Calculated properties

When breakdown of SiI3CH3 already adsorbed on molybdenum (110) into CH3* and SiI3* is calculated with harmonic transition-state theory on r²SCAN+rVV10//rev-vdW-DF2 (remark: the same calculation in rev-vdW-DF2 missed its lab check on barriers; it probably has a faster way to split; only an estimate, as no saddle converged; a reactant or product has no intact minimum), the log10 of the reverse reaction rate per site in s⁻¹ at unit coverages and 300 °C is -4.3.
We ran scalar-relativistic r²SCAN on a neutral N atom interacting with a neutral Ar atom in vacuum (lowest electronic state found, spin-unrestricted) and found that its net number of unpaired spins at a separation of 0.35 Å is 1, its net number of unpaired spins at a separation of 0.4 Å is 1, its net number of unpaired spins at a separation of 0.45 Å is 1, its net number of unpaired spins at a separation of 0.5 Å is 1, its net number of unpaired spins at a separation of 0.6 Å is 1 and its net number of unpaired spins at a separation of 0.7 Å is 1.
We ran HSE06-D3//r²SCAN+rVV10 on atomic F adsorbed on chlorinated α-Al2O3(0001), with 5.1 terminal Cl and 5.1 bridging OH per nm² (coverage 0.73 per nm², reacted: on 1 Al, Cl came loose from the slab, and in the surface 1 Al-Cl bond opened) (remark: not checked against measurements; other products may be lower) and found that its adsorption energy with surface reaction, referenced to the gas-phase molecule (exothermic negative) is -2.15 eV.
When an O atom (bonded to 2 In and 1 Zn; 2.67 Å from the defect) at interstitial H (charge -1; as a hydroxyl; nearest metals Zn at 2.6 Å, In at 2.7 Å, Ga at 2.7 Å, Zn at 2.8 Å and Ga at 2.9 Å) in amorphous InGaZnO4 of low density (4.75 g/cm³) is calculated with DFT-r2SCAN (remark: such values missed their lab check; a learned potential made the glass; metals trap two of the electrons, and in HSE06 such forms are almost never as stable as charge +1; includes a lasting rearrangement of the glass), the NQCC C_Q for ¹⁷O is 5.28 MHz and the EFG asymmetry parameter η is 0.63.
We ran DFT-HSE06 on Ga incorporated on the Sr sublattice (Ga_Sr) in cubic strontium titanate (Pm-3m) (with the pure elements as reservoirs) (remark: not checked against measurements) and found that its defect formation energy E^f for a mid-gap Fermi level is 3.92 eV, its ground-state defect charge for EF − EV = Eg/2 is 1 e, its formation energy E_f of the defect with charge +1 for a Fermi level at the top of the valence band is 2.25 eV and its formation energy E_f of the defect with charge -1 for a Fermi level at the top of the valence band is 8.16 eV.
We ran ωB97M-V/SMD//B3LYP-D4 on the second intermediate in the aqueous cleavage of the Si-O bond of Si(OH)-O at a corner of the cage Si4O6, whose other corners bear H (a cluster model of SiO2) by water (3 further explicit waters, in pure water, associative path; at this point: adduct) and found that its Si-O WBO (bond to leaving group) is 0.53, its IAO charge on the central Si atom is 1.86 e and its IAO charge q(O) of the leaving atom is -1.03 e.
We ran r²SCAN+rVV10 on the etch step (*Si)3Si(CH3) + HF(g) → (*Si)2SiF(CH3) + *SiH (HF breaking the Si-Si back bond) on Si(111), with one CH3 on each top Si atom (1.15 nm² cell) and found that its interatomic distance between the newly bonded Si and F atoms in the product is 1.65 Å and its interatomic distance between the newly bonded Si and H atoms in the product is 1.50 Å.
When the etch step (*O)SiF3 + HF(g) + HF(g) → *OH + HF(g) + SiF4(g) (HF breaking the last Si-O back bond, with a second HF as the proton's relay; once the site has reacted with 2 HF) on F/α-cristobalite SiO2(101) at a coverage of 4.9 nm⁻² (1.63 nm² cell) is calculated with rev-vdW-DF2//r²SCAN+rVV10 (remark: not checked against measurements), the reaction energy from separated reactants to separated products is -0.13 eV, the net energy change from separated reactants to separated products at the best site located is -0.19 eV, the energy of the adsorbed products relative to the separated reactants is -0.65 eV and the energy required to desorb both gaseous products is 0.52 eV.
When Ni on Hf's site in monoclinic HfO2 (P21/c) (charge 0, spin 1, about C1 symmetry, nucleus: O with 1 Ni at 2.08 Å and 3 Hf at 2.09 to 2.20 Å, 2.08 Å from the atom with the most spin) is calculated with DFT-HSE06 (remark: the ground state is unsure), the Np↑ − Np↓ in the atom's PAW sphere is 0.057 electrons.
We ran r²SCAN+rVV10 on the reaction Hf(NMe2)4 → Hf(NMe2)3* + NMe2* (Hf(NMe2)4 = tetrakis(dimethylamido)hafnium) at a full inhibitor layer of acetic acid (bound by AcOH → C2H3O2* + ½ H2; 7.6 per nm²) on bare (0001) face of ruthenium (1.57 nm² cell) (remark: not checked against measurements; from a constrained structure, not a true saddle; the inhibitors move aside, over an unknown barrier) and found that its transition-state energy relative to the separated reactants is 4.40 eV, its energy barrier with respect to the adsorbed state is 4.98 eV and its shift of the transition-state energy by the inhibitor, inhibited less uninhibited surface, each at its best site is 7.59 eV.
When non-polar orthorhombic (Pbcn) HfO2 with Sn on 3.12% of the cation sites (stress-free, one quasi-random Hf31SnO64 cell) is calculated with r²SCAN+rVV10, the cell volume per cation is 36.40 Å3.
We ran ωB97M-V//ωB97X-D3(BJ) on the gas-phase dissociative ionization e⁻ + HfEt(NMe2)3 → Hf(NMe2)3 + C2H5⁺ + 2 e⁻ (remark: not checked against measurements) and found that its thermodynamic threshold energy at 0 K is 11.29 eV.
When the reaction Mg(C5H5)2(g) → MgC5H5* + C5H5* (dissociative adsorption; MgC5H5 goes to the As atom and C5H5 to the Al atom) at two bonded surface atoms (bare Al and bare As) on clean AlAs(110) (1.36 nm² cell) is calculated with ωB97M-V//r²SCAN+rVV10 (remark: r2SCAN+rVV10 missed its lab check on barriers; the saddle covers only part of the step), the activation energy with respect to the adsorbed reactant is 0.12 eV and the transition-state energy relative to the separated reactants is -1.06 eV.
When the gas-phase dissociative electron attachment e⁻ + AlF2(NH2) → AlF(NH2) + F⁻ is calculated with CCSD(T)//ωB97X-D3(BJ) (remark: not checked against measurements), the thermodynamic threshold energy at 0 K is 3.48 eV.
We ran HSE06 on r²SCAN geometries on an In atom (bonded to 6 O; 3.22 Å from the defect) at interstitial H (charge +1; as a hydroxyl; nearest metals In at 2.6 Å, In at 2.6 Å, In at 2.8 Å, In at 2.9 Å and In at 3.1 Å) in amorphous In-Ga-Zn oxide (In:Ga:Zn = 3:1:1) (remark: such values missed their lab check, which had only other elements; a learned potential made the glass) and found that its ¹¹⁵In quadrupolar coupling constant C_Q is 263 MHz.
We ran DFT-r2SCAN on an O vacancy near the interface of HfO2/SiO2 on Si(001) (0.3 Å into the Si from interface 1, the upper (001) face of Si against SiO2, total charge 0, reaction: among the atoms of Si-Si + HCl, a step that breaks Si-Si, Hf-Cl and O-H and forms Si-H, Si-Cl and Si-H) (remark: one path at one site in one model; an end point may not be fully relaxed; not checked against measurements) and found that its EIS relative to neutral site + HCl(g) is -1.03 eV.
When the splitting of a free NbOBr2 molecule into neutral NbOBr and Br fragments is calculated with ωB97M-V//ωB97X-D3(BJ) (remark: not checked against measurements), the bond dissociation energy D_0 is 4.05 eV.
When Mo incorporated on the Y sublattice (Mo_Y) in cubic yttrium oxide (on the 8a site with 6 O neighbours at a mean 2.28 Å) is calculated with DFT-HSE06, the emission FWHM at 300 K for electron capture in charge state +2 is 0.73 eV.
We ran optB88-vdW//r²SCAN+rVV10 on the reaction [C2H3O2]* + Ru(EtCp)2 → EtCp* + [C2H3O2]Ru(EtCp)* (Ru(EtCp)2 = bis(ethylcyclopentadienyl)ruthenium) at a full inhibitor layer of acetic acid (bound by AcOH + OH* → C2H3O2* + H2O; 5.7 per nm²) on OH-terminated wz-CoO(0001), 5.7 bridge-bonded OH per nm², a model for cobalt's native oxide (1.40 nm² cell) (remark: not checked against measurements; from a constrained structure, not a true saddle; this method nearly closes the oxide's gap) and found that its transition-state energy relative to the separated reactants is 3.50 eV and its energy barrier with respect to the adsorbed state is 4.33 eV.
We ran RPBE-D3(0) on r²SCAN+rVV10 geometries on an isolated Ne atom on suspended monolayer h-BN with one N monovacancy (the relaxed defect's two sides differ, and one is called the upper) (remark: r2SCAN+rVV10 missed its lab check on the few such cases measured; partly strain, at r2SCAN+rVV10's lattice constant) and found that its permeation transition-state energy relative to the gas phase is 6.10 eV and its barrier to pass through the sheet from its physisorption well on the upper side is 6.14 eV.
We ran DFT-r2SCAN on interstitial O in amorphous In-Ga-Zn oxide (In:Ga:Zn = 1:3:2) (mean over sites, Fermi level at the conduction band minimum, against ½O2) (remark: a learned potential made the glass; not checked against measurements, and a related check on crystals missed) and found that its ΔEf (charge 0) is 0.85 eV and its ΔEf (charge -2) is -1.36 eV.
When Zr on Y's site in YAG (Y3Al5O12) (Ia-3d) is calculated with r²SCAN with HSE06 band edges (remark: such peaks were too low in GaN; this method missed its lab check on levels), the PL peak position for radiative hole capture by the 0 charge state is 4.02 eV.
When the reaction cyclo[CH2CHCHCHCHCH]* → C6H6* + H* on Si-terminated C54-TiSi2(111) is calculated with harmonic transition-state theory on rev-vdW-DF2 (remark: this method missed its lab check on barriers), the log10(k1/s⁻¹), forward step, T = 200 °C is 9.4, the log10(k1/s⁻¹), forward step, T = 300 °C is 10.2, the log10(k1/s⁻¹), forward step, T = 400 °C is 10.7 and the log10 of the reverse reaction rate per site in s⁻¹ at unit coverages and 300 °C is 3.4.
We ran r²SCAN molecular dynamics on the recoil ejection of GeH2 from the surface of (100)-oriented Si0.5Ge0.5 (2×1 reconstruction, starting termination of one H per dimer atom, subsequent HCl uptake of 1.6 nm⁻²) (kick along the outward normal to the group GeH2 as a whole, which has 1 Ge-Ge and 1 Ge-Si bonds to the surface and whose Ge lies 1.82 Å below the highest atom, 1.22 nm² cell at 0 K, one trajectory after a recoil of 5.786 eV) and found that its spin magnetic moment within the atom-centered spheres of the GeH2 at 13.99 fs into the trajectory is 0.00 μB, its spin magnetic moment within the atom-centered spheres of the GeH2 at 29.39 fs into the trajectory is 0.00 μB, its spin magnetic moment within the atom-centered spheres of the GeH2 at 49.17 fs into the trajectory is 0.00 μB, its spin magnetic moment within the atom-centered spheres of the GeH2 at 76.61 fs into the trajectory is 0.00 μB, its spin magnetic moment within the atom-centered spheres of the GeH2 at 117.66 fs into the trajectory is 0.00 μB and its spin magnetic moment within the atom-centered spheres of the GeH2 at 166.52 fs into the trajectory is 0.00 μB.